With DFT (r2SCAN), we obtain for an O atom (bonded to 2 In and 2 Zn; 2.99 Å from the defect) at an O vacancy holding one H (charge +1; as H on metal; the missing O was bonded to 2 In and 2 Zn; nearest metals Zn at 1.9 Å, In at 2.1 Å, Zn at 2.6 Å, In at 3.0 Å and In at 3.6 Å) in indium zinc oxide (amorphous, 1 In per 1 Zn) (remark: not checked against measurements; a learned potential made the glass; without the cell's charged background, about 0.2 eV higher per unit of positive charge; with the core hole its sign may differ) an O 1s binding energy shift without final-state effects, relative to the O average in the defect-free film of 0.26 eV and an initial-state contribution to the O 1s binding energy shift, referenced to the same atom with no defect present of 0.04 eV.

Calculations on the reaction N2H4* → 2 NH2* on Ir(111) precovered with 2.9 CH2CHCH2 per nm² (1.03 nm² cell) with r2SCAN+rVV10//rev-vdW-DF2 (remark: the same calculation in rev-vdW-DF2 missed its lab check on clean surfaces' barriers; the layer rearranges into a higher form than its reference, and a lower one may exist) yield an activation energy (Ea) relative to the adsorbed reactant state of 0.28 eV, an activation energy of the reverse reaction from the separately adsorbed products of 1.70 eV and a ΔETS relative to the clean surface (gas-phase reference for both) of 0.62 eV.

Calculations on an O atom (bonded to 2 In and 2 Ga at 1.92 to 2.28 Å) in amorphous oxide with a metal composition of In:Ga:Zn = 1:4:1 (no defects, quench #8) with r2SCAN with semicore states (remark: such values missed their lab check; a learned potential made the glass) yield a C_Q (e²qQ/h) of ¹⁷O of -1.55 MHz.

With HSE06 on r2SCAN+rVV10 geometries, we obtain for ferroelectric orthorhombic HfO2 (space group Pca21) with 1.56% of the anion sites occupied by Se (stress-free Hf32O63Se supercell, uniform polarization switching with interchange of the polar and nonpolar layers) (remark: not checked against measurements; may be too low, as this method's own top may lie elsewhere) a switching barrier Eb of 36.5 meV per formula unit.

With binary-encounter-Bethe (BEB) theory on Hartree-Fock orbitals with an ωB97M-V threshold, we obtain for gaseous Fe(NO)2 (name: dinitrosyliron) (remark: not checked against measurements; its ionization threshold is unsure; spin-contaminated) an electron-impact ionization rate constant (Maxwellian EEDF, Te = 2 eV) of 2.6e-16 m³/s, an electron-impact ionization rate constant (Maxwellian EEDF, Te = 3 eV) of 1.7e-15 m³/s, an electron-impact ionization rate constant (Maxwellian EEDF, Te = 5 eV) of 9.8e-15 m³/s and an electron-impact ionization rate constant (Maxwellian EEDF, Te = 10 eV) of 5.1e-14 m³/s.

With r2SCAN on r2SCAN+rVV10 geometries, we obtain for a C atom (bonded to 3 H and N; C-N 1.48 Å; one of 4 alike) of intact adsorbed ZrCp(NMe2)3 on bare (0001) face of beta-Si3N4 (θ = 0.67 nm⁻²) (remark: the surface is metastable, as it has a lower form; partly dissociated, with a bond stretched by over 18%) a ground-state Bader charge of C of 0.27 e, a net Bader charge of the core-ionized carbon atom, core-hole charge included of -0.80 e, a Bader electrons gained by the adsorbate upon core-hole creation (overestimates the charge transfer) of 0.15 and a spread of the C 1s initial-state shifts across like atoms (highest minus lowest) of 0.32 eV.

With harmonic transition-state theory on optB88-vdW//rev-vdW-DF2, we obtain for SiHCl* → SiCl* + H* on Si-precovered Co/Si-terminated CoSi(100) (13.7 Si/nm²) (slab area 1.17 × 10⁻¹⁴ cm² per cell) (remark: the same calculation in rev-vdW-DF2 missed its lab check on clean surfaces' barriers; the surface itself rearranges) a log10 of the rate constant of the forward reaction in s⁻¹ at 200 °C of 7.9, a log10 of the rate constant of the forward reaction in s⁻¹ at 300 °C of 8.8, a log10 of the rate constant of the forward reaction in s⁻¹ at 400 °C of 9.5 and a log10 of the reverse reaction rate per site in s⁻¹ at unit coverages and 300 °C of 4.4.

With DFT (r2SCAN), we obtain for Rh at the Σ3 (111)[1-10] symmetric tilt grain boundary of bcc Mo (solute at its minimum-energy site, area per solute 0.69 nm²) a closest Rh-Mo separation at the solute atom of 2.46 Å, a Rh solute charge from Bader analysis of -1.16 e and an atomic volume of the Rh solute (Voronoi) of 15.1 Å³.

With DFT (r2SCAN), we obtain for sphalerite-type ZnO with Li and Sc occupying 16.7% and 16.7% of the cation sublattice, respectively (fully relaxed Zn32Li8Sc8O48 supercell, one special quasi-random structure) (remark: the same calculation in HSE06 missed its lab check) a theoretical band gap (counting any defect levels) of 2.03 eV.

Calculations on the reaction Al-O + NH3 → Al-NH2 + H-O of one molecule with one Al-O bond in a-LaAlO3 (attack on Al with 4 O ligands, at one bond of length 1.78 Å selected for a low TS, leaving O attached to 2 Al and 2 La at 99°, 109° and 136° relative to the bond) with rev-vdW-DF2 on r2SCAN+rVV10 geometries (remark: the same calculation in r2SCAN+rVV10 missed its lab check on reaction energies; a learned potential made the glass; other bonds change too; the search is unsure in glasses with a metal; includes a lasting rearrangement of the glass) yield a ΔrE relative to the infinitely separated molecule and glass, negative if exoergic of 0.48 eV.

With DFT (r2SCAN), we obtain for O interstitial migration in vanadium aluminium carbide (space group P6_3/mmc) (3D migration, highest saddle point, O with 6 V neighbours, host C atoms relaxed off-site) a partial charge on oxygen from Bader analysis of -1.37 e and an oxygen atomic volume V from Bader partitioning of 8.5 Å³.

Calculations on an O atom (neighbours Ga at 1.97 Å (which has 4 O), Ga at 1.99 Å (4 O), Zn at 2.11 Å (4 O), In at 2.30 Å (6 O); 2.21 Å from the defect) at an O vacancy (charge +2; the missing O was bonded to 1 In, 1 Ga and 1 Zn; nearest metals Ga at 2.1 Å, Zn at 2.1 Å, In at 2.3 Å, In at 3.7 Å and In at 3.8 Å) in amorphous oxide with a metal composition of In:Ga:Zn = 2:1:1 (broadened by 1 eV, energy scale aligned to the experimental peak of ZnO) with r2SCAN with a full core hole (remark: not checked against measurements; a learned potential made the glass) yield an oxygen K-edge photoabsorption cross section at peak 1 of 2 of 1.47 Mb and an O K-edge XAS intensity at the top of peak 2 of 2 (as a cross section) of 0.48 Mb.

With DFT (r2SCAN), we obtain for an O atom (bonded to 4 Zn; 2.50 Å from the defect) at interstitial H (charge -1; as H on metal; nearest metals Zn at 1.7 Å, In at 1.9 Å, Zn at 2.7 Å, Zn at 2.8 Å and Zn at 3.0 Å) in amorphous In-Zn oxide (In:Zn = 1:5) (remark: such values missed their lab check; a learned potential made the glass; usually not the lowest form at this charge; includes a lasting rearrangement of the glass) a C_Q (e²qQ/h) of ¹⁷O of -1.76 MHz and an electric-field-gradient (EFG) asymmetry η of 0.60.

Calculations on an O atom (bonded to 2 In and 1 Ga; 3.14 Å from the defect) at interstitial H (charge +1; as a hydroxyl; nearest metals In at 2.6 Å, Ga at 2.6 Å, Ga at 2.7 Å, In at 2.9 Å and In at 2.9 Å) in amorphous In-Ga oxide (In:Ga = 3:1) with LAK on r2SCAN geometries (remark: such values missed their lab check; a learned potential made the glass) yield a C_Q (e²qQ/h) of ¹⁷O of 5.30 MHz.

With r2SCAN-D4//ωB97X-D3(BJ), we obtain for gas-phase ligand exchange between AlH(CH3)Cl and AlH3 to form AlH2Cl and AlH2(CH3) (remark: not checked against measurements) an enthalpy of reaction at 298 K of 5.1 kJ mol⁻¹.

With ωB97X-D3(BJ), we obtain for the transition state of the gas-phase protolysis Pt(MeCp)(CH3)3 + HBr → Pt(CH3)3Br + MeCpH (singlet path; MeCpH: 1-methylcyclopentadiene) a length of the developing hydrogen–carbon bond of 1.22 Å and a MBO of the forming H–C bond of 0.61.

With hybrid DFT (HSE06), we obtain for a defect pair of a F substitutional on O and a F substitutional on O in theta-aluminum(III) oxide (space group C2/m) (global-minimum configuration found for each charge state) (remark: the pair may not be bound; not checked against measurements) a ΔEf (q = +2, EF = E_VBM) at a hydrostatic volume change ΔV/V0 = -1.5% of 72 meV, a ΔEf (q = +2, EF = E_VBM) at a hydrostatic volume change ΔV/V0 = +1.5% of -76 meV, a change in defect formation energy at -2% biaxial strain in the (001) plane for charge state +2, with the Fermi level at the VBM of 134 meV, a change in defect formation energy at +2% biaxial strain in the (001) plane for charge state +2, with the Fermi level at the VBM of -152 meV, a formation energy change ΔE_form at the VBM for defect charge +2 (uniaxial stress ∥ [100], -1% strain) of -18 meV and a formation energy change ΔE_form at the VBM for defect charge +2 (uniaxial stress ∥ [100], +1% strain) of 15 meV.

Calculations on a defect pair of an O substitutional on N and a Zr substitutional on Al in aluminium nitride (charge 0, spin 1, about Cs symmetry, nucleus: Al with 3 N at 1.88 to 1.93 Å and 1 O at 1.97 Å, 2.76 Å from the atom with the most spin) with PBEsol on HSE06 geometries (remark: the ground state is unsure; the isotropic part lacks core polarization) yield an isotropic hyperfine parameter a for ²⁷Al of 32.9 MHz and a ²⁷Al anisotropic hyperfine constant b (A∥ = a + 2b) of 4.54 MHz.

With r2SCAN+rVV10, we obtain for a wurtzite Al0.67Sc0.33N(0001) film sandwiched between two W(110) electrodes under short-circuit boundary conditions (8 cation planes thick, ordered alloy with zigzag chains of the rarer cation, bcc W strained to fit the film, abrupt single-domain model, with 1/3 N added for each outermost cation at its top interface, polarized toward the top interface) (remark: the same calculation in HSE06 missed its lab check) an electron SBH at the interface on the tail side of the polarization vector of 0.96 eV, an electron barrier Φe at the interface with positive bound polarization charge of 1.61 eV, a hole Schottky barrier height with polarization pointing away from the interface of 2.38 eV and a Schottky barrier for holes ΦBp (P toward the contact) of 1.74 eV.

With r2SCAN+rVV10, we obtain for the reaction C5H5* + H* → CpH (ligand's removal by adsorbed hydrogen; following CpH → C5H5* + H*) on bare Ta(110) facet (slab model with a 1.23 nm² lateral cell) a ΔZPE‡ of -0.02 eV and a ZPE(separated products) − ZPE(initial state) of 0.14 eV.

With LAK on r2SCAN geometries, we obtain for an O atom (bonded to 2 Ga and 1 Zn; 3.10 Å from the defect) at an O vacancy holding one H (charge +1; as H on metal; the missing O was bonded to 1 Ga and 2 Zn; nearest metals Ga at 1.7 Å, Zn at 2.0 Å, Zn at 2.2 Å, Zn at 2.9 Å and Zn at 3.8 Å) in gallium zinc oxide (amorphous, 1 Ga per 1 Zn) (remark: such values missed their lab check; a learned potential made the glass) a C_Q (e²qQ/h) of ¹⁷O of 4.42 MHz.

Calculations on the reaction Al(CH3CH(CH2)CH3)2(Me-amd)* → Al(CH3CH(CH2)CH3)(Me-amd)* + CH3CH(CH2)CH3* on Al/Ru-terminated RuAl(110) (Me-amd: N,N'-dimethylacetamidinate) with harmonic transition-state theory on optB88-vdW//rev-vdW-DF2 (remark: the same calculation in rev-vdW-DF2 missed its lab check on barriers) yield a log10 of the rate constant of the forward reaction in s⁻¹ at 200 °C of 7.0, a log10 of the rate constant of the forward reaction in s⁻¹ at 300 °C of 7.9, a log10 of the rate constant of the forward reaction in s⁻¹ at 400 °C of 8.6, a log10 of the reverse reaction rate per site in s⁻¹ at unit coverages and 300 °C of 2.5 and a log10 of the fraction of gas-phase collisions with the surface that lead to reaction at 300 °C of 0.0.

With r2SCAN+rVV10, we obtain for the reaction HI(g) → I(surface) + 1/2 H2(g) on initially clean TiN(100) after adsorption of 1.4 I atoms per nm² (periodic surface cell, 0.71 nm² in area) (remark: not checked against measurements) a mean reaction energy between zero coverage and this coverage of -2.07 eV.

Calculations on the reaction Al(EtCp)(CH3)2* → Al(CH3)2* + (EtCp)* on Al-terminated NiAl(100) with harmonic transition-state theory on RPBE//rev-vdW-DF2 (remark: no saddle, as the path falls straight to the products) yield a log10 of the reverse reaction rate per site in s⁻¹ at unit coverages and 300 °C of 4.0 and a log10 of the fraction of gas-phase collisions with the surface that lead to reaction at 300 °C of 0.0.